Computed values

SevenNet-0+D3(BJ) (machine-learned potential) gives PbSnCo2Nb2 in P-4m2, No. 115 a NbCoSn–NbCoPb mixing energy (F-43m endmembers as reference) of 3.355 meV/atom.